| crystal | functional | remark | result |
|---|---|---|---|
| fcc Pt(110)/hexagonal Ni₃N(0001) | r2SCAN+rVV10 | - | work of separation 4.11 J/m²; shortest distance across 2.35 Å; contact potential 0.119 eV |
| P63/mmc Ti2InN(0001) on F-43m GaP(110) | r2SCAN+rVV10 | - | shortest distance across 2.42 Å; interface dipole 0.451 eV |
| Fm-3m Au(100) on Pa-3 MgSe2(100) | r2SCAN+rVV10 | - | shortest distance across 2.53 Å; interface dipole 0.537 eV |
| LaGaO3/LaAl0.75Y0.25O3 on LaGaO3(001) | a dielectric-dependent hybrid with spin–orbit coupling | this method failed a lab check: barrier for electrons | electron barrier from the first layer into the second 0.573 eV |
| orthorhombic HfTe₅(010)/fcc Al(110) | r2SCAN+rVV10 | - | work of separation 0.498 J/m²; shortest distance across 2.67 Å; contact potential 0.360 eV |
| Fm-3m Ag(111) on Pnma Ca2Sn(001) | r2SCAN+rVV10 | this method failed a lab check: work of separation | work of separation 1.45 J/m² |
| P63/mmc V2GaC(0001) on Cmcm HfSi2(010) | r2SCAN+rVV10 | - | work of separation 5.32 J/m²; shortest distance across 2.48 Å; contact potential -0.575 eV |
| cuprite Cu₂O(110)/cubic C(110) | r2SCAN+rVV10 | - | shortest distance across 1.99 Å |
| Ni(111) on HfO2(110) (polar orthorhombic hafnia structure) | r2SCAN+rVV10 | - | spacing 1.84 Å |
| tetragonal Na₂HgO₂(110)/tetragonal CuGaSe₂(110) | r2SCAN+rVV10 with HSE06 band edges | - | valence offset (film less substrate) -2.22 eV; conduction offset (film less substrate) -0.794 eV |
| a-Si₀.₆Ba₀.₄O₁.₆ on top of GaN | dielectric-dependent PBE0 | a learned potential made the glass | calculated insulator gap 7.30 eV |
| tetragonal CoSn₂(100)/hexagonal MoS₂(0001) | r2SCAN+rVV10 | this method failed a lab check: work of separation | work of separation 0.414 J/m² |